DFT (PBEsol) run on Ni2Pa (space group Fd-3m) finished: mean linear thermal expansion at 300 K in the full quasi-harmonic approximation by PBEsol = 14.1 10⁻⁶/K, share of the other modes' expansion at 300 K that stiffening modes cancel, by PBEsol = 0.0 %
r2SCAN+rVV10 run on Rb2Zn10P3I13 (space group Cm) finished: volume = 32.8 Å³/atom